Computed values

Within DFT-PBEsol, a neutral vacant Pd site (Va_{Pd}) in PdCu4 [C2/m, No. 12] (calculated in a cell of 30 atoms) is found to have a mean density of states in a window of roughly ±0.4 eV centred on E_F of 0.325 states/eV per atom. Within DFT-PBEsol, P incorporated on the O sublattice (P_{O}) (4-fold site) in SrPuO4 [R-3m, No. 166] (1 of 16 replaced) (remark: doubtful) is found to have a mean density of states in a window of roughly ±0.4 eV centred on E_F of 0.668 states/eV per atom and a spin polarisation in the vicinity of the Fermi level of 93.63 %. Within DFT-PBEsol, Ag2MnSnS4 [I-42m, No. 121] is found to have a mean density of states in a window of roughly ±0.4 eV centred on E_F of 0.152 states/eV per atom, a spin polarisation in the vicinity of the Fermi level of 47.37 % and a max. atomic spin moment m_s of 4.034 Bohr magnetons. Within optB88-vdW, Cu substituting for Pt in LaIrPtGa2 [Cmme] (1 in 6) is found to have a mean density of states in a window of roughly ±0.4 eV centred on E_F of 0.506 states/eV per atom.